DFT results

* ordered Hf0.5Zr0.5O2 [No. 7], (W_Hf + Al_Hf) complex, polar orthorhombic phase, Hf and Zr in alternate (001) planes, charge -2, spin 3/2, about C1 symmetry, nucleus: O with 1 Zr at 2.11 Å, 1 W at 2.13 Å and 1 Hf at 2.14 Å, 2.13 Å from the atom with the most spin: r²SCAN on HSE06 geometries (remark: in a test radical the isotropic part was over 25% off the all-electron value) isotropic ¹⁷O hyperfine coupling a -2.04 MHz, axial ¹⁷O hyperfine coupling b (A∥ = a + 2b) 1.45 MHz
* silicon-rich amorphous SiN:H network in which H makes up 13% of the atoms (Si52N56H16 cell), one He atom, at one cell's bottleneck, in a ring of 6 Si and 4 N atoms, centred 1.85 Å from the nearest atom of the undisturbed glass, closest contact He to N 2.12 Å: rev-vdW-DF2 on r²SCAN+rVV10 geometries (remark: not checked against measurements; the glass is a bond-switching model) barrier to permeation (highest point of the easiest path through the glass, relative to the free gas) 1.21 eV, barrier to diffusion (highest point of the easiest path through the glass, relative to the lowest site) 1.23 eV
* beta-silicon nitride [No. 176], (V_N + B_Si) complex, on the N site with 3 Si neighbours at a mean 1.73 Å, net spin 0 μB at charge +2 and 1 μB at charge +1: HSE (remark: one charge is never the lowest (negative U); such energies were too low in their lab check) vertical emission energy if radiative (electron capture at charge +2) 1.92 eV, vertical photoionization energy (hole release from charge +2) 3.85 eV
* MnCl2(10-14), reaction Mn* + 2 Cl* + HNMe2(g) → Mn vacancy + MnCl(NMe2)(g) + HCl(g) at a top Mn atom (originally bonded to 5 Cl), 1.58 nm² cell: rev-vdW-DF2//r²SCAN+rVV10 (remark: r2SCAN+rVV10 missed its lab check on which materials etch) overall reaction energy per atom removed 3.44 eV
* CuAu-I ordered In0.5Ga0.5As [No. 115], (Te_As + C_As) complex, In and Ga in alternate (001) planes (the real alloy is mostly random), charge 0, Cs symmetry, local vibrational mode: the 2nd highest of 3, mainly a stretch of Ga-C: RPBE at r²SCAN's lattice harmonic wavenumber (64-site cell, one k-point) 545 cm-1
* amorphous In-Zn mixed oxide with a molar In-to-Zn ratio of 1:2, O atom (bonded to 2 In and 2 Zn at 1.98 to 2.15 Å), defect-free, quenched sample 6: LAK on r²SCAN geometries (remark: such values missed their lab check; a learned potential made the glass; the sign means little, as η is near 1) quadrupole coupling C_Q of ¹⁷O 1.75 MHz
* O vacancy with added H and F near the interface of nitrided SiO2 on the polar faces of 4H-SiC, 0.9 Å into the amorphous SiO2 from interface 1, the Si face, (0001), of 4H-SiC against nitrided SiO2: TASK (remark: one site in one model; the same calculation in HSE06 missed its lab check) transition level above valence band of 4H-SiC (+2/0) 0.13 eV
* luzonite Ga3AlAs4 [P-43m], Fe on Ga's site, an ordered alloy: HSE (remark: this method missed its lab check on levels) zero phonon line (electron capture at charge 0) 1.22 eV, relaxation energy (electron capture at charge 0) 0.09 eV, emission peak if radiative (electron capture at charge 0) 1.13 eV, emission width at 300 K (electron capture at charge 0) 0.16 eV
* Si2H6 adsorbed on Si-terminated PtSi(011) (axes b < a < c) with 6.3 Cl per nm² adsorbed beforehand, 1.58 nm² cell: RPBE//rev-vdW-DF2 (remark: the same calculation in rev-vdW-DF2 missed its lab check on clean surfaces) adsorption energy (negative if bound) 0.25 eV, change in adsorption energy from the clean surface (positive if weaker) 0.03 eV
* α-cristobalite SiO2(101) surface with 4.9 Cl atoms per nm², Al atom (in C2H6Al; bonded to 2 C, and to Cl of the surface) of reacted AlMe3 (split into C2H6AlCl (with Cl from the slab, with no bond to the surface) and CH3 (on Si)), coverage 0.61 per nm²: HSE06 ΔSCF on r²SCAN+rVV10 geometries (remark: not checked against measurements; other products may be lower) core-level Al 2p3/2 binding-energy shift (relative to Al bonded to 3 C in gaseous AlMe3) 0.04 eV
* grain-boundary diffusion of Ag along the (11-21)[1-100] symmetric tilt boundary of hcp Ru: r²SCAN (remark: this method missed its lab check) segregation energy from its most stable site in bulk Ru (negative if bound) -0.49 eV
* tungsten-doped anatase TiO2 (I41/amd), 3.12% Ti-site substitution, 9.1×10²⁰ cm⁻³, periodic array of neutral dopants, at the undoped r2SCAN lattice, no spin-orbit coupling: r²SCAN (remark: the same calculation in HSE06 missed its lab check) optical effective mass along c (undoped host with as many electrons in rigid bands) 13.7 m_e, optical effective mass perpendicular to c (undoped host with as many electrons in rigid bands) 0.760 m_e